We ran r2SCAN+rVV10 on the reaction SiCl4(g) → SiCl3* + Cl* (dissociative adsorption; SiCl3 goes to the Ge rest atom and Cl to the Ge adatom) at an adatom and the nearest rest atom (bare Ge and bare Ge) on unpassivated Ge(111)-2×2 surface with germanium adatoms (1.66 nm² cell) and found that its new Si-Ge bond length in the product is 2.38 Å and its new Cl-Ge bond length in the product is 2.19 Å.
When the reaction SiH4(g) → SiH3* + H* (dissociative adsorption) at the two atoms of one dimer (bare Ge and bare Ge) on bare Si(001)-2×1 capped with three atomic layers of Ge (2.36 nm² cell) is calculated with r2SCAN+rVV10, the new Si-Ge bond length in the product is 2.37 Å and the new H-Ge bond length in the product is 1.54 Å.